Computed values

The recoil ejection of N from the surface of unsupported ML h-BN (PKA: outermost N, 3 N-B bonds to the surface, recoil energy 20.71 eV at polar angle 25° from the outward normal, random unblocked azimuth, 4.06 nm² cell, 0 K, single MD trajectory) was studied in r2SCAN molecular dynamics, where its upward displacement of the N atom at 3.8 fs equals 0.57 Å, its upward displacement of the N atom at 7.41 fs equals 1.08 Å, its upward displacement of the N atom at 10.92 fs equals 1.51 Å, its upward displacement of the N atom at 16.1 fs equals 2.02 Å, its upward displacement of the N atom at 22.26 fs equals 2.53 Å and its upward displacement of the N atom at 29.6 fs equals 3.02 Å.